DFT results

When Mn2FeCo2Ge [P-3m1] is calculated with r2SCAN, the density is 8.49 g/cm³, the cohesive energy is 4.18 eV/atom and the states at Fermi level is 0.316 per eV per atom.
When GaTeI [Pnnm] is calculated with PBE, the theoretical band gap is 1.55 eV.
When CrTiO4 [Cmmm] is calculated with r2SCAN, the formation energy is -2.70 eV/atom.
We ran r2SCAN on Pr2Tc3O9 [P-3c1] (remark: 4f levels left out) and found that its theoretical band gap is 1.50 eV.